Relaxed structures from a DFT study of interstitial Ag near the interface of amorphous Al2O3 on amorphous InGa3Zn2O8

They can include metastable forms and reference structures, such as a clean host or a free molecule. Learned potentials proposed many of the starting structures, and made any amorphous part.

A periodic cell (AgAl52Ga30In10O158Zn20, charge +2, net moment 1 μB), relaxed in HSE06:
271
Lattice="11 0 0 0 11 0 0 0 25.3497" pbc="T T T"
Ga 8.398 3.83 0.048
O 7.856 9.349 0.166
In 2.493 3.87 0.285
O 0.349 10.055 0.255
Zn 7.194 0.201 0.511
Zn 3.63 0.758 0.642
O 9.188 5.505 0.572
O 6.183 7.01 0.832
Ga 9.628 9.243 0.848
Ga 5.549 5.143 0.929
O 3.722 5.503 0.988
Ga 3.254 7.296 0.997
O 5.759 3.165 1.164
In 0.074 6.243 1.211
O 1.483 7.841 1.225
O 2.965 2.362 1.644
O 0.245 1.143 1.693
Zn 10.786 3.031 1.672
O 8.832 3.153 1.709
O 3.326 10.203 1.734
Ag 8.107 6.793 1.755
Zn 1.468 9.9 1.865
O 6.247 0.37 2.193
O 8.979 10.513 2.172
O 9.923 7.841 2.254
O 0.66 4.582 2.409
Ga 6.05 2.122 2.613
O 3.992 7.797 2.645
O 5.929 5.398 2.821
Ga 10.266 0.45 3.107
Zn 8.297 4.04 3.287
Ga 5.596 7.185 3.29
Ga 2.794 2.067 3.418
O 7.273 7.975 3.351
Ga 3.872 9.976 3.451
In 7.279 10.092 3.481
O 0.397 9.916 3.562
O 4.633 2.508 3.849
O 7.266 2.495 3.938
Ga 10.777 8.173 3.878
Zn 4.72 4.523 3.986
O 0.951 6.797 3.954
O 2.827 0.408 4.118
Ga 1.243 4.863 4.13
Zn 2.823 7.179 4.249
O 10.023 1.798 4.339
O 5.423 9.784 4.381
O 1.777 3.008 4.573
O 8.44 5.237 4.701
O 3.082 5.274 4.685
Zn 8.283 7.07 4.749
O 2.971 8.961 4.94
O 8.576 10.701 4.987
O 5.15 7.223 5.124
Zn 1.601 10.385 5.132
Ga 8.29 1.557 5.193
O 9.763 8.053 5.425
Ga 5.375 2.386 5.59
O 5.776 4.186 5.717
Zn 10.687 2.856 5.884
O 0.496 4.659 5.863
Ga 4.591 8.848 5.95
O 6.606 1.146 6.089
Zn 4.71 5.876 6.393
O 8.759 2.764 6.58
In 2.401 3.799 6.567
In 7.64 4.715 6.623
In 9.147 9.665 6.75
O 0.514 10.222 6.668
O 3.96 2.36 6.774
Zn 10.759 6.182 6.81
O 4.505 10.427 6.97
O 7.102 9.175 7.212
Ga 6.273 10.799 7.339
O 1.353 7.037 7.418
O 0.926 2.415 7.486
O 9.125 5.764 7.566
O 6.2 6.058 7.651
O 3.588 5.06 7.753
O 4.174 8.046 7.762
Ga 0.852 8.703 7.794
Zn 1.425 0.522 7.851
O 8.932 0.215 8.204
O 10.095 8.666 8.377
Ga 4.438 1.893 8.483
In 8.048 2.124 8.565
O 6.12 1.117 8.697
Zn 2.873 6.687 8.738
Ga 3.836 9.781 8.665
O 7.089 3.977 8.755
In 6.156 7.83 8.797
O 3.159 0.704 8.92
Ga 5.349 4.835 8.906
O 1.988 9.575 8.873
Ga 0.358 2.736 9.263
Zn 8.817 5.106 9.348
O 9.625 3.217 9.574
O 5.456 9.675 9.622
O 4.503 3.285 9.673
O 0.265 0.883 9.77
O 1.602 3.953 9.856
Ga 9.475 7.885 9.905
Ga 9.6 10.98 9.937
O 4.827 6.29 9.972
O 7.762 7.273 9.971
Zn 1.965 0.082 10.425
O 10.061 6.239 10.436
Zn 6.255 0.206 10.586
O 8.189 1.04 10.618
O 2.068 6.93 10.609
Ga 3.08 3.346 10.848
O 9.796 9.444 10.976
In 0.743 5.4 11.233
O 3.006 9.776 11.323
O 2.453 1.755 11.536
In 9.168 2.607 11.748
Zn 7.844 6.324 11.779
Ga 4.449 6.357 11.788
Ga 2.2 8.273 11.9
O 3.561 4.666 12.048
O 5.318 0.998 12.084
O 10.984 3.56 12.083
O 8.155 4.443 12.127
O 6.078 6.923 12.419
Zn 3.706 0.087 12.58
O 10.306 1.05 12.812
Ga 1.087 1.52 12.818
Ga 9.869 9.08 12.853
O 3.49 7.455 12.983
O 8.498 7.847 12.971
O 0.636 8.317 12.991
O 0.703 5.641 13.318
Ga 6.198 1.844 13.421
O 1.978 0.028 13.51
O 8.043 2.1 13.631
Ga 6.744 8.247 13.559
O 5.997 3.651 13.693
Zn 4.125 4.128 13.782
Al 7.821 4.09 13.839
O 6.569 10.038 13.796
Al 0.162 4.067 13.861
O 1.374 2.788 14.048
Al 0.737 7.066 14.287
O 9.728 10.019 14.429
Ga 9.458 0.937 14.589
O 9.537 4.037 14.591
O 7.506 5.601 14.807
Al 3.763 7.5 14.833
O 4.223 5.705 15.018
O 5.537 1.355 15.129
O 5.799 7.612 15.107
O 3.414 9.309 15.081
Al 2.034 10.46 15.154
O 2.118 6.822 15.291
O 10.352 7.28 15.313
Al 6.5 10.842 15.333
O 3.322 3.435 15.517
Al 5.891 5.791 15.643
Al 8.8 6.486 15.727
Al 1.509 2.514 15.82
O 8.095 0.371 15.918
O 10.567 1.916 15.876
O 0.845 4.3 15.874
Al 2.556 5.137 15.855
Al 9.984 8.987 15.921
O 2.318 0.949 16.041
O 0.708 9.637 16.044
O 8.311 8.21 16.096
Al 4.831 2.704 16.166
Al 9.871 3.579 16.381
O 5.863 4.128 16.499
O 5.785 9.803 16.537
Al 6.64 8.213 16.74
Al 4.117 9.359 16.725
O 9.066 5.196 16.944
O 8.177 2.883 16.953
O 4.109 7.646 16.989
O 6.753 6.372 17.194
Al 7.397 4.429 17.359
Al 8.067 1.224 17.473
O 4.383 1.931 17.645
O 2.653 5.313 17.596
O 2.953 10.185 17.632
O 1.633 2.576 17.758
Al 1.2 9.611 17.778
Al 2.758 1.016 17.892
Al 2.956 6.98 18.135
O 10.299 9.118 18.147
O 10.419 3.49 18.212
O 6.639 0.637 18.34
Al 1.305 4.34 18.345
O 1.494 7.952 18.268
O 9.467 0.834 18.481
Al 0.029 1.819 18.525
O 6.955 8.543 18.465
O 1.002 0.224 18.57
O 0.242 5.723 18.691
Al 7.365 6.849 18.926
Al 9.573 5.064 18.98
Al 10.853 7.444 19.001
O 7.612 4.761 19.093
O 9.102 6.858 19.1
Al 5.205 1.55 19.181
Al 9.571 10.272 19.345
Al 6.489 10.071 19.361
O 4.841 9.355 19.642
O 3.479 0.926 19.654
O 3.63 6.798 19.736
O 2.073 4.235 20.035
O 6.004 2.913 20.117
O 6.113 6.465 20.124
O 0.597 1.924 20.235
O 8.068 10.084 20.22
Al 1.12 0.172 20.452
Al 6.244 4.707 20.485
O 5.78 0.447 20.613
Al 5.031 7.848 20.625
O 2.22 9.739 20.593
O 0.255 7.503 20.732
Al 3.893 10.473 20.659
O 9.846 4.734 20.752
Al 3.09 5.51 20.781
O 10.561 10.369 20.763
Al 1.477 3.038 21.212
Al 6.62 1.792 21.423
O 4.52 4.673 21.441
Al 0.223 5.796 21.546
Al 1.835 8.156 21.525
O 6.337 8.623 21.661
O 8.316 2.223 21.85
O 1.968 6.288 21.866
O 3.72 8.173 21.887
Al 7.749 9.552 21.877
Al 8.862 3.968 21.998
O 7.276 4.814 21.996
O 2.861 2.429 22.174
O 1.14 0.43 22.252
O 0.672 4.04 22.36
O 4.016 10.908 22.497
Al 4.263 3.381 22.619
Al 10.761 10.216 22.563
O 9.258 9.058 22.683
O 5.738 2.421 22.823
O 7.229 0.057 22.873
Al 2.603 0.857 23.011
O 10.278 6.023 23.034
O 0.957 8.883 23.031
Al 8.547 1.346 23.42
Al 6.727 5.738 23.407
Al 9.493 7.486 23.525
Al 4.291 7.955 23.498
Al 5.497 10.77 23.475
O 9.319 3.686 23.734
O 5.243 6.537 23.678
O 10.066 0.526 23.833
Al 0.018 4.347 23.947
O 7.798 7.083 23.862
O 5.457 9.151 24.209
O 4.136 3.459 24.377
O 2.169 0.79 24.683
Al 5.805 2.613 24.718
O 2.965 8.068 24.664
O 7.641 1.937 24.843
O 6.707 4.511 24.756
Al 1.143 8.517 24.776
O 5.293 0.827 24.905
Al 6.727 8.104 24.871
O 1.109 5.304 24.993
O 10.386 7.88 25
O 0.455 2.839 25.062
Al 0.431 0.961 25.169

A periodic cell (AgAl52Ga30In10O158Zn20, charge +1), relaxed in HSE06:
271
Lattice="11 0 0 0 11 0 0 0 25.3497" pbc="T T T"
Ga 8.389 3.737 0.017
O 9.669 5.111 0.144
In 2.475 3.867 0.244
O 7.885 9.366 0.199
O 0.359 10.063 0.277
Zn 7.255 0.216 0.488
Zn 3.628 0.785 0.652
Ga 5.56 5.121 0.902
O 6.1 7.067 0.907
Ga 9.642 9.203 0.913
O 3.745 5.474 1.018
Ga 3.301 7.278 0.959
O 5.754 3.14 1.129
In 0.153 6.251 1.194
O 1.533 7.863 1.21
Ag 8.24 6.366 1.498
O 2.964 2.386 1.637
O 0.203 1.217 1.696
Zn 10.678 3.11 1.68
O 8.699 3.27 1.777
O 3.356 10.235 1.751
Zn 1.511 9.856 1.861
O 6.296 0.381 2.167
O 9.951 7.804 2.248
O 9.018 10.52 2.193
O 0.638 4.61 2.427
Ga 6.058 2.12 2.595
O 4.034 7.788 2.599
O 6.051 5.335 2.793
Ga 10.308 0.459 3.111
Ga 5.715 7.201 3.067
Zn 8.05 4.161 3.323
O 7.326 8.024 3.313
Ga 2.795 2.112 3.412
Ga 3.901 10.047 3.467
In 7.313 10.091 3.464
O 0.433 9.922 3.555
O 4.642 2.545 3.827
Ga 10.826 8.165 3.848
O 1.048 6.837 3.948
O 7.219 2.49 3.987
Zn 4.755 4.574 3.97
O 2.83 0.458 4.125
Ga 1.261 4.911 4.124
Zn 2.946 7.191 4.205
O 10.044 1.783 4.359
O 5.454 9.889 4.396
O 1.765 3.037 4.567
Zn 8.331 7.103 4.605
O 3.112 5.265 4.686
O 8.498 5.276 4.746
O 3.015 8.993 4.909
O 5.156 7.235 5
O 8.572 10.707 5.01
Zn 1.629 10.383 5.123
Ga 8.325 1.572 5.204
O 9.824 8.03 5.418
Ga 5.447 2.433 5.549
O 5.824 4.237 5.693
Zn 10.715 2.911 5.846
O 0.52 4.711 5.855
Ga 4.657 8.857 5.89
O 6.658 1.207 6.159
Zn 4.761 5.946 6.356
In 2.445 3.839 6.526
O 8.796 2.804 6.577
In 7.68 4.772 6.638
O 4.011 2.396 6.733
In 9.152 9.645 6.731
O 0.564 10.239 6.679
Zn 10.75 6.243 6.755
O 4.535 10.432 6.949
O 7.11 9.18 7.216
Ga 6.296 10.813 7.332
O 1.358 7.05 7.436
O 0.951 2.463 7.467
O 9.166 5.791 7.616
O 6.226 6.081 7.646
O 3.634 5.09 7.723
O 4.211 8.042 7.705
Zn 1.441 0.577 7.801
Ga 0.88 8.723 7.801
O 8.927 0.217 8.18
Ga 4.441 1.897 8.441
O 10.115 8.693 8.375
In 8.04 2.129 8.528
Ga 3.855 9.772 8.612
O 6.112 1.112 8.716
O 7.091 3.985 8.748
Zn 2.889 6.701 8.716
In 6.165 7.841 8.793
O 3.145 0.711 8.865
Ga 5.343 4.843 8.873
O 2.036 9.519 8.914
Ga 0.364 2.744 9.238
Zn 8.845 5.088 9.367
O 9.628 3.206 9.568
O 4.493 3.284 9.645
O 5.436 9.668 9.628
O 0.274 0.883 9.733
O 1.603 3.954 9.86
Ga 9.484 7.883 9.883
Ga 9.604 10.983 9.909
O 4.827 6.294 9.957
O 7.765 7.303 9.98
Zn 1.977 0.064 10.384
O 10.062 6.251 10.463
Zn 6.243 0.212 10.578
O 8.193 1.035 10.605
O 2.101 6.917 10.626
Ga 3.085 3.334 10.836
O 9.804 9.449 10.96
In 0.754 5.399 11.232
O 2.991 9.789 11.358
O 2.452 1.741 11.524
In 9.166 2.603 11.732
Zn 7.835 6.331 11.766
Ga 4.428 6.358 11.77
Ga 2.2 8.274 11.907
O 3.566 4.653 12.041
O 5.314 0.998 12.09
O 10.974 3.566 12.081
O 8.145 4.442 12.113
O 6.062 6.92 12.409
Zn 3.694 0.101 12.592
O 10.304 1.05 12.8
Ga 1.087 1.511 12.811
Ga 9.86 9.074 12.828
O 3.483 7.449 12.994
O 8.483 7.85 12.966
O 0.626 8.31 12.988
O 0.714 5.634 13.318
Ga 6.194 1.84 13.428
O 1.971 0.034 13.535
O 8.04 2.096 13.624
Ga 6.726 8.242 13.552
O 5.993 3.647 13.694
Zn 4.118 4.126 13.781
Al 7.816 4.091 13.826
O 6.55 10.031 13.804
Al 0.16 4.062 13.858
O 1.376 2.783 14.038
Al 0.732 7.058 14.283
O 9.715 10.018 14.402
Ga 9.448 0.936 14.574
O 9.528 4.041 14.58
O 7.495 5.6 14.796
Al 3.752 7.496 14.844
O 4.211 5.699 15.025
O 5.53 1.351 15.136
O 5.787 7.604 15.107
O 3.395 9.301 15.102
Al 2.021 10.46 15.179
O 2.105 6.817 15.301
O 10.337 7.277 15.297
Al 6.488 10.833 15.342
O 3.313 3.429 15.52
Al 5.882 5.781 15.64
Al 8.787 6.481 15.724
Al 1.495 2.514 15.818
O 8.091 0.358 15.916
O 10.557 1.916 15.85
O 0.834 4.295 15.856
Al 2.544 5.129 15.862
Al 9.965 8.987 15.883
O 2.301 0.955 16.056
O 8.302 8.21 16.095
O 0.674 9.648 16.058
Al 4.817 2.695 16.174
Al 9.86 3.571 16.371
O 5.853 4.119 16.497
O 5.768 9.791 16.543
Al 6.628 8.202 16.741
Al 4.098 9.349 16.75
O 8.167 2.87 16.938
O 9.05 5.186 16.932
O 4.098 7.633 16.999
O 6.749 6.36 17.185
Al 7.387 4.412 17.358
Al 8.059 1.214 17.475
O 2.645 5.297 17.606
O 2.922 10.187 17.63
O 4.368 1.927 17.655
O 1.618 2.586 17.771
Al 1.168 9.616 17.8
Al 2.736 1.019 17.909
Al 2.935 6.971 18.142
O 10.403 3.487 18.202
O 10.298 9.122 18.196
O 6.627 0.626 18.33
O 1.485 7.955 18.268
Al 1.287 4.345 18.367
O 9.461 0.839 18.485
O 6.941 8.523 18.464
O 0.987 0.238 18.591
Al 0.016 1.831 18.561
O 0.219 5.738 18.618
Al 7.348 6.83 18.931
Al 9.569 5.067 18.952
Al 10.841 7.444 19.007
O 7.606 4.735 19.089
O 9.084 6.85 19.101
Al 5.191 1.541 19.192
Al 6.466 10.052 19.352
Al 9.561 10.285 19.369
O 4.81 9.327 19.611
O 3.447 0.921 19.66
O 3.595 6.79 19.747
O 5.995 2.865 20.149
O 1.989 4.272 20.086
O 6.078 6.424 20.096
O 8.046 10.094 20.212
O 0.576 1.946 20.27
Al 1.118 0.187 20.474
Al 6.221 4.665 20.487
O 5.722 0.397 20.58
Al 5.02 7.828 20.606
O 2.203 9.739 20.599
O 9.882 4.717 20.708
O 0.26 7.478 20.732
Al 3.887 10.46 20.656
Al 3.062 5.517 20.81
O 10.548 10.392 20.788
Al 1.399 3.078 21.294
O 4.498 4.655 21.417
Al 6.623 1.669 21.469
Al 1.826 8.161 21.537
Al 0.221 5.782 21.589
O 6.354 8.578 21.615
O 8.317 2.196 21.727
Al 8.853 3.948 21.899
O 1.966 6.306 21.914
O 3.728 8.187 21.879
Al 7.713 9.583 21.879
O 7.286 4.829 21.981
O 2.829 2.455 22.191
O 1.139 0.436 22.266
O 0.614 4.085 22.459
O 4 10.916 22.505
Al 4.262 3.377 22.608
Al 10.741 10.243 22.589
O 9.221 9.088 22.704
O 7.136 0.102 22.779
O 5.743 2.43 22.821
Al 2.597 0.876 23.023
O 10.165 6.03 22.996
O 0.935 8.893 23.035
Al 8.728 1.626 23.404
Al 6.738 5.755 23.399
Al 9.461 7.517 23.539
Al 4.316 7.926 23.481
Al 5.481 10.756 23.482
O 9.281 3.454 23.598
O 5.211 6.47 23.639
O 10.088 0.571 23.843
O 7.779 7.092 23.957
Al 10.877 4.466 24.088
O 5.489 9.124 24.192
O 4.146 3.455 24.368
O 2.989 8.078 24.642
O 2.164 0.829 24.697
Al 5.782 2.58 24.701
O 7.652 1.935 24.834
O 6.752 4.543 24.763
Al 1.155 8.525 24.775
O 5.288 0.811 24.906
O 1.229 5.378 24.944
O 10.393 7.869 25.003
Al 6.734 8.135 24.982
O 0.421 2.882 25.101
Al 0.431 1.003 25.204

A periodic cell (AgAl52Ga30In10O158Zn20, net moment 1 μB), relaxed in HSE06:
271
Lattice="11 0 0 0 11 0 0 0 25.3497" pbc="T T T"
Ga 8.392 3.749 0.018
O 9.669 5.12 0.13
O 7.902 9.373 0.171
In 2.476 3.882 0.256
O 0.362 10.065 0.255
Zn 7.354 0.24 0.544
Zn 3.631 0.789 0.655
Ga 5.564 5.133 0.906
O 6.098 7.07 0.88
Ga 9.651 9.207 0.897
O 3.747 5.49 1.005
Ga 3.308 7.295 0.958
O 5.758 3.151 1.127
In 0.153 6.255 1.196
O 1.535 7.87 1.194
Ag 8.237 6.362 1.544
O 2.968 2.39 1.632
O 0.216 1.203 1.692
Zn 10.69 3.097 1.683
O 3.347 10.224 1.727
O 8.717 3.259 1.765
Zn 1.496 9.876 1.859
O 8.997 10.56 2.144
O 6.288 0.387 2.158
O 9.95 7.825 2.23
O 0.673 4.597 2.395
Ga 6.046 2.126 2.596
O 4.037 7.804 2.6
O 6.037 5.349 2.791
Ga 10.289 0.467 3.109
Ga 5.709 7.207 3.094
Zn 8.085 4.153 3.322
O 7.327 8.031 3.305
Ga 2.791 2.111 3.409
Ga 3.892 10.028 3.446
O 0.412 9.928 3.547
In 7.302 10.099 3.469
O 4.634 2.545 3.828
Ga 10.815 8.164 3.843
O 1.039 6.831 3.899
O 7.219 2.503 3.972
Zn 4.756 4.576 3.979
O 2.82 0.446 4.096
Ga 1.261 4.905 4.108
Zn 2.93 7.189 4.202
O 10.032 1.818 4.331
O 5.44 9.885 4.388
O 1.76 3.037 4.562
Zn 8.309 7.116 4.632
O 3.105 5.272 4.682
O 8.494 5.283 4.745
O 3.004 8.987 4.903
O 5.16 7.235 5.005
O 8.599 10.716 4.981
Zn 1.623 10.384 5.114
Ga 8.319 1.581 5.191
O 9.835 8.019 5.427
Ga 5.428 2.43 5.558
O 5.813 4.234 5.7
Zn 10.7 2.926 5.842
O 0.506 4.726 5.833
Ga 4.648 8.861 5.888
O 6.647 1.192 6.128
Zn 4.759 5.948 6.363
In 2.431 3.856 6.529
O 8.784 2.806 6.573
In 7.679 4.775 6.638
O 3.989 2.391 6.735
Zn 10.735 6.267 6.723
In 9.152 9.653 6.727
O 0.578 10.247 6.688
O 4.526 10.435 6.948
O 7.105 9.181 7.203
Ga 6.292 10.816 7.323
O 1.35 7.05 7.437
O 0.934 2.483 7.464
O 9.167 5.798 7.619
O 6.228 6.082 7.647
O 3.634 5.093 7.733
O 4.212 8.04 7.695
Zn 1.451 0.608 7.77
Ga 0.882 8.729 7.806
O 8.915 0.22 8.181
Ga 4.428 1.893 8.442
O 10.117 8.712 8.391
In 8.034 2.133 8.529
Ga 3.853 9.765 8.61
O 6.103 1.113 8.707
Zn 2.883 6.709 8.713
O 7.089 3.991 8.764
In 6.171 7.846 8.786
O 3.129 0.704 8.864
Ga 5.341 4.843 8.877
O 2.048 9.476 8.946
Ga 0.355 2.743 9.24
Zn 8.845 5.089 9.363
O 9.621 3.209 9.58
O 5.429 9.665 9.633
O 0.265 0.884 9.745
O 4.49 3.278 9.651
O 1.599 3.95 9.87
Ga 9.485 7.883 9.887
Ga 9.597 10.973 9.905
O 4.829 6.298 9.96
O 7.763 7.311 9.991
Zn 1.955 0.039 10.37
O 10.053 6.25 10.484
Zn 6.245 0.209 10.573
O 8.184 1.026 10.615
O 2.114 6.908 10.647
Ga 3.083 3.33 10.839
O 9.801 9.445 10.977
In 0.753 5.397 11.23
O 2.98 9.796 11.378
O 2.455 1.735 11.536
In 9.157 2.597 11.726
Zn 7.833 6.324 11.762
Ga 4.42 6.361 11.766
Ga 2.199 8.276 11.915
O 3.566 4.651 12.047
O 5.317 1 12.094
O 10.969 3.558 12.084
O 8.143 4.437 12.132
O 6.059 6.909 12.42
Zn 3.678 0.131 12.578
O 10.298 1.056 12.819
Ga 1.081 1.515 12.81
Ga 9.857 9.066 12.834
O 3.484 7.449 13.006
O 8.485 7.833 12.989
O 0.628 8.306 13.004
O 0.714 5.627 13.327
Ga 6.195 1.835 13.433
O 1.964 0.042 13.547
O 8.038 2.096 13.644
Ga 6.725 8.233 13.553
O 5.991 3.641 13.718
Al 0.15 4.055 13.846
Zn 4.119 4.127 13.782
Al 7.816 4.081 13.839
O 6.559 10.023 13.814
O 1.366 2.784 14.05
Al 0.735 7.051 14.29
O 9.714 10.011 14.411
Ga 9.45 0.933 14.581
O 9.534 4.043 14.594
O 7.496 5.589 14.812
Al 3.753 7.492 14.848
O 4.212 5.695 15.035
O 5.533 1.343 15.145
O 5.79 7.598 15.115
O 3.394 9.296 15.113
Al 2.022 10.459 15.182
O 2.106 6.811 15.311
O 10.343 7.27 15.31
Al 6.492 10.828 15.348
O 3.314 3.424 15.524
Al 5.882 5.776 15.648
Al 8.792 6.476 15.726
Al 1.493 2.509 15.825
O 8.094 0.352 15.925
O 10.559 1.911 15.867
O 0.839 4.288 15.892
Al 2.548 5.122 15.869
Al 9.968 8.982 15.888
O 2.303 0.951 16.064
O 8.307 8.201 16.104
O 0.676 9.646 16.064
Al 4.819 2.69 16.176
Al 9.868 3.57 16.378
O 5.851 4.115 16.51
O 5.771 9.786 16.548
Al 6.63 8.197 16.745
Al 4.101 9.346 16.758
O 8.17 2.869 16.943
O 9.053 5.184 16.941
O 4.102 7.63 17.007
O 6.748 6.356 17.194
Al 7.389 4.41 17.361
Al 8.061 1.212 17.479
O 2.654 5.294 17.613
O 2.925 10.184 17.637
O 4.37 1.923 17.658
O 1.622 2.579 17.78
Al 1.172 9.614 17.804
Al 2.739 1.016 17.914
Al 2.936 6.969 18.143
O 10.406 3.485 18.209
O 10.3 9.12 18.2
O 6.63 0.621 18.332
O 1.487 7.952 18.266
Al 1.283 4.344 18.355
O 9.464 0.84 18.488
O 6.945 8.519 18.469
O 0.988 0.235 18.593
Al 0.02 1.829 18.563
O 0.217 5.739 18.608
Al 7.349 6.826 18.936
Al 9.57 5.066 18.952
Al 10.843 7.442 19.006
O 7.61 4.73 19.093
O 9.085 6.848 19.108
Al 5.194 1.534 19.194
Al 6.468 10.044 19.361
Al 9.568 10.286 19.371
O 4.807 9.325 19.602
O 3.447 0.917 19.664
O 3.593 6.79 19.748
O 6 2.857 20.147
O 1.98 4.276 20.083
O 6.072 6.415 20.09
O 8.053 10.103 20.212
O 0.578 1.943 20.272
Al 1.125 0.186 20.475
Al 6.22 4.657 20.486
O 5.721 0.391 20.578
Al 5.022 7.825 20.598
O 2.205 9.735 20.593
O 9.889 4.713 20.703
O 0.269 7.472 20.727
Al 3.891 10.454 20.66
Al 3.062 5.513 20.807
O 10.555 10.39 20.788
Al 1.401 3.079 21.293
O 4.496 4.643 21.402
Al 6.625 1.659 21.476
Al 1.832 8.16 21.535
Al 0.227 5.778 21.589
O 6.367 8.578 21.58
O 8.319 2.196 21.724
Al 8.855 3.95 21.895
O 1.973 6.306 21.914
O 3.734 8.199 21.871
Al 7.716 9.586 21.877
O 7.289 4.828 21.974
O 2.833 2.455 22.186
O 1.149 0.434 22.265
O 0.619 4.086 22.458
O 4.007 10.916 22.506
Al 4.263 3.38 22.611
Al 10.746 10.243 22.59
O 9.225 9.089 22.697
O 7.13 0.103 22.77
O 5.746 2.436 22.819
Al 2.605 0.879 23.024
O 10.161 6.03 22.982
O 0.942 8.892 23.026
Al 8.736 1.636 23.404
Al 6.738 5.753 23.394
Al 9.46 7.514 23.534
Al 4.322 7.921 23.473
Al 5.484 10.762 23.499
O 9.284 3.457 23.59
O 5.201 6.454 23.588
O 10.091 0.573 23.833
O 7.775 7.096 23.941
Al 10.879 4.465 24.091
O 5.5 9.117 24.173
O 4.144 3.462 24.366
O 2.997 8.08 24.63
O 2.167 0.834 24.693
Al 5.779 2.582 24.705
O 7.66 1.934 24.832
O 6.754 4.543 24.754
Al 1.161 8.523 24.769
O 5.275 0.825 24.902
O 1.228 5.382 24.935
O 10.4 7.867 24.988
Al 6.749 8.145 24.98
O 0.419 2.88 25.094
Al 0.437 1.004 25.2
